DFT results

Within binary-encounter-Bethe (BEB) theory on Hartree-Fock orbitals with an ωB97M-V threshold, gaseous PH2(NEt2) (name: (diethylamino)phosphine) (remark: not checked against measurements) is found to have a total electron-impact ionization cross section at 70 eV of 17.1 Å², a total electron-impact ionization cross section at 100 eV of 16.5 Å², a total electron-impact ionization cross section at 200 eV of 12.9 Å², a total electron-impact ionization cross section at 500 eV of 7.51 Å² and a total electron-impact ionization cross section at 1000 eV of 4.53 Å².
Ga0.75Sc0.25N (wurtzite), In content 8.33% of cation sites (stress-free, Ga32Sc12In4N48 SQS supercell, one configuration) was studied in HSE (remark: not checked against measurements), where its static permittivity perpendicular to c (at fixed strain) equals 10.21 and its static permittivity along c (at fixed strain) equals 12.29.
the gas-phase dissociative ionization e⁻ + Si(OMe)2(OiPr) → Si(OMe)(OiPr) + OCH3⁺ (rearranged) + 2 e⁻ was studied in ωB97M-V//ωB97X-D3(BJ) (remark: not checked against measurements), where its thermochemical threshold energy at 0 K equals 9.79 eV.
the reaction SiH3F* → SiH3* + F* on Si-terminated tetragonal MoSi2(112) was studied in RPBE//rev-vdW-DF2, where its activation barrier from the adsorbed reactant equals 0.85 eV and its energy of the transition state relative to the gas-phase reactant equals 0.93 eV.